Calculated properties

crystal & space group & case & theory & remark & result & expt. \\
\hline
Cu3Au5 & P4/mmm, No. 123 & point defect Ag_Cu (site 1 of 2), 16.7% Ag & r2SCAN & - & D(E) averaged from about 0.4 eV below to about 0.4 eV above E_F 0.277 states/eV per atom & - \\
Ti3AgS6 & P-31c & P substituting for S, 1 in 24 & r2SCAN+SOC & doubtful: it includes the strain energy of another functional's geometry & substitution energy E_sub 1.57 eV & - \\
ordered ZnS0.75Te0.125Se0.125 & Pm, No. 6 & - & N12 & doubtful: it includes the strain energy of another functional's geometry & heat of formation -0.67 eV/atom & - \\
Ta5Nb3 & P4/mmm & (110) surface, 9.3 Å film & HSE06 & - & WF 4.85 eV & - \\
FeIr4Co3 & C2/m & Ru substituting for Ir, 1 in 16 & HSE12s & - & D(E) averaged from about 0.4 eV below to about 0.4 eV above E_F 0.522 states/eV per atom; spin polarisation of the electronic states near the Fermi level -8.93 %; cell spin magnetic moment 50.28 μ_B; largest local magnetic moment (spin contribution) 3.723 μ_B & - \\
CuS2C2O6F6 & P-1, No. 2 & - & LDA & - & calculated band gap 0.00 eV & - \\
HfTi2VN4 & P4mm & neutral N vacancy (next to 1 Hf, 1 Ti and 4 V), 32-atom cell, from the pure elements & HSE06 & doubtful: it includes the strain energy of another functional's geometry & formation energy E_f 1.40 eV & - \\
Hf3S4Se2 & P31m, No. 157 & two-dimensional (2D) nanosheet, 1 layer & rev-vdW-DF2 & doubtful: it includes the strain energy of another functional's geometry & heat of formation -1.59 eV/atom & - \\
FeCo3Pd3 & Imm2 & (010) surface, 3.5 Å film & PBEsol+DMFT & - & largest paramagnetic-state d-shell local moment at long times 2.852 μ_B; instantaneous d-shell moment (maximum over sites) 2.977 μ_B & - \\
Ga3RhSc3Si2(10-10) surface & P-62m, No. 189 & 5.7 Å film & HSE12 & doubtful: it includes the strain energy of another functional's geometry & surface formation energy 1.53 J/m^2 & - \\
Cu5Pd2Rh(1 0 0) surface & I4/mmm, No. 139 & 5.7 Å film & r2SCAN & - & WF 4.87 eV & - \\
Cr2Hf4CN5 & P-3m1, No. 164 & neutral point defect C_i, 48-atom cell & r2SCAN & doubtful & D(E) averaged from about 0.4 eV below to about 0.4 eV above E_F 0.253 states/eV per atom; spin polarisation of the electronic states near the Fermi level -26.44 %; cell spin magnetic moment 14.11 μ_B; largest local magnetic moment (spin contribution) 2.557 μ_B & - \\
Ni3Si4(0 1 0) surface & C2/m, No. 12 & 5.4 Å film & HSE06 & doubtful: it includes the strain energy of another functional's geometry & surface formation energy 1.84 J/m^2 & - \\
NiCo5Se8 & I-4m2, No. 119 & neutral point defect Va_Se (next to 4 Co), 28-atom cell & r2SCAN & doubtful & D(E) averaged from about 0.4 eV below to about 0.4 eV above E_F 0.540 states/eV per atom; spin polarisation of the electronic states near the Fermi level 3.34 %; largest local magnetic moment (spin contribution) 1.855 μ_B & - \\
SrSn2Te3 & Immm & (100) surface, 9.1 Å film & PBEsol & - & ionization potential (IP) 4.22 eV & - \\
eta-carbide-type Ni2Ti4O & - & point defect Cu_Ni, 1 in 8 & r2SCAN+rVV10 & - & D(E) averaged from about 0.4 eV below to about 0.4 eV above E_F 0.724 states/eV per atom; spin polarisation of the electronic states near the Fermi level 17.18 %; cell spin magnetic moment 11.37 μ_B; largest local magnetic moment (spin contribution) 0.510 μ_B & - \\
PbZnF6(10-10) surface & R-3, No. 148 & 7.6 Å film & sX-LDA & - & calculated smallest direct gap 2.308 eV & - \\
V5Ba5O14 & P-3m1, No. 164 & point defect Ti_V (site 2 of 3), 1 in 5 & r2SCAN & doubtful: the run may have ended in a false, metastable or unconverged electronic or spin state & substitution energy E_sub -1.32 eV & - \\
Ca4N2BrI & R-3m & (11-20) surface, 3.7 Å film & HSE06 & - & electron affinity 1.69 eV & - \\
Cu2SiS3 & Fdd2 & (010) surface, 16.5 Å film & HSE06 & - & surface formation energy 0.42 J/m^2 & - \\
strontium zirconium trioxide & C2/c, No. 15 & - & rSCAN & doubtful: it includes the strain energy of another functional's geometry & heat of formation -3.52 eV/atom & SrZrO3 (Pnma): formation enthalpy = -1767.3 kJ/mol (298 K) \\
Al5Mo & R-3c, No. 167 & point defect Bi_Mo, 1 in 8 & PET-MAD-S 1.6 (machine-learned potential) & - & substitution energy E_sub 4.65 eV & - \\
CdLi2Ge & Fm-3m, No. 225 & neutral point defect Va_Ge, 32-atom cell, from the pure elements & optB88-vdW & doubtful: it includes the strain energy of another functional's geometry & formation energy E_f 0.83 eV & - \\
Zr6CO & R32, No. 155 & neutral point defect N_i, 32-atom cell & r2SCAN & - & D(E) averaged from about 0.4 eV below to about 0.4 eV above E_F 0.741 states/eV per atom & - \\